Task: estimate the PBE0-D3(BJ)//ωB97X-D3(BJ) result for the gas-phase dissociative electron attachment e⁻ + CH2(SiCl3)2 → SiCl3CHSiCl3 + H⁻ (parent molecule: bis(trichlorosilyl)methane) (remark: not checked against measurements).
Answer: thermochemical threshold at 0 K 3.55 eV

Task: estimate the CCSD(T)//ωB97X-D3(BJ) result for the gas-phase dissociative electron attachment e⁻ + RuClBr2 → RuClBr⁻ + Br (remark: not checked against measurements).
Answer: thermochemical threshold at 0 K -0.81 eV

Task: estimate the r2SCAN+rVV10 result for the etch step *Ir + *O → IrO(g) (the Ir is an adatom, and takes O from the terrace) on O-covered Ir(111) (1.0 O atoms per nm² on the terrace) (1.02 nm² supercell) (remark: not checked against measurements; a higher saddle may lie on the way; the open-shell product is less sure).
Answer: maximum energy climb along the path through desorption, from any state to a later one 4.86 eV

Q: What does HSE06 hybrid DFT give for O interstitial in amorphous In-Ga-O (In:Ga = 2:1) (local structure when q = 0: peroxide unit, O–Ga/O–In = 1.90/2.28 Å for one O and 1.89/2.48 Å for the other, E$_C$ − E$_F$ = 0, energy referred to ½O$_2$) (remark: a learned potential made the glass; not checked against measurements, and a related check on crystals missed; one site in one model)?
A: The charged-state formation energy (q = 0) is 0.82 eV and the charged-state formation energy (q = -2) is -0.49 eV.